First-principles data

We ran SG4 on Yb₂O₂S in P3̄m1 (pressure: 12 GPa) (remark: 4f levels left out) and found that its hole effective mass (harmonic mean over directions) is 0.859 m_e. We ran DFT-PBEsol on ZnAl₂O₄ spinel in Fd3̄m (uniaxial strain ε = +0.5% along [110]) (remark: doubtful) and found that its hole effective mass (harmonic mean over directions) is 0.881 m_e. When RbYO₂ in R3̄m (shear strain of +2.25% between the [112̄0] and [11̄00] directions) is calculated with DFT-PBEsol (remark: doubtful), the hole effective mass (harmonic mean over directions) is 1.051 m_e. When Sc2NbSbO8 in Cmmm is calculated with mTASK, the hole effective mass (harmonic mean over directions) is 1.924 m_e. We ran rev-vdW-DF2 on As₂S₅ in C2/m and found that its hole effective mass (harmonic mean over directions) is 0.728 m_e. We ran DFT-PBEsol on Al₂TiO₅ in Pnnm (remark: doubtful) and found that its hole effective mass (harmonic mean over directions) is 3.898 m_e. We ran rVV10 on ordered Ga₀.₈₇₅Al₀.₁₂₅S in P3m1 ((0001)-plane biaxial strain: +2%, cell clamped out of plane) and found that its hole effective mass (harmonic mean over directions) is 0.377 m_e, its E(ε) − E(0) is 7.225 meV/atom and its direction-averaged in-plane stress σip (positive for tension) is 2.473 GPa. When In2AlB2N5 in R3m is calculated with MS0 (remark: doubtful), the hole effective mass (harmonic mean over directions) is 0.537 m_e. We ran DFT-PBEsol on BaGe₇P₁₂ in R3̄ and found that its hole effective mass (harmonic mean over directions) is 0.429 m_e, its Hill shear modulus is 34.17 GPa, its E_Hill is 82.10 GPa, its elastic modulus C11 is 104.9 GPa and its elastic modulus C12 is 21.51 GPa. When Y2O2Te in I4/mmm (+2% biaxial strain in the (110) plane) is calculated with vdW-DF-cx, the hole effective mass (harmonic mean over directions) is 0.423 m_e, the E(ε) − E(0) is 7.572 meV/atom and the direction-averaged in-plane stress σip (positive for tension) is 3.309 GPa. When ordered MgS₀.₂Te₀.₈ in Imm2 is calculated with DFT-PBEsol, the hole effective mass (harmonic mean over directions) is 0.590 m_e, the Hill shear modulus is 12.72 GPa, the E_Hill is 34.44 GPa, the Voigt-Reuss-Hill Poisson ratio ν_VRH is 0.354 and the isotropic aggregate VP is 3.970 km/s. When Se₂S in P2₁ (biaxial ε∥ = -1.2%, (001) plane) is calculated with MN15-L, the hole effective mass (harmonic mean over directions) is 1.143 m_e.